First-principles data

Within r2SCAN meta-GGA, LaYCuSi3 in Fmmm is found to have a lightness in the CIE L*a*b* color space of 75, a CIE a* of 3, a CIE 1976 b* coordinate of 4 and a C*ab of 5.
Al2MgMnPt4 in R-3m was studied in r2SCAN meta-GGA, where its lightness in the CIE L*a*b* color space equals 77, its CIE a* equals 7, its CIE 1976 b* coordinate equals 10 and its C*ab equals 12.